Computed values

r2SCAN+rVV10 run on WSn2SSe5 [P3m1] finished: mean atomic volume = 24 Å^3/atom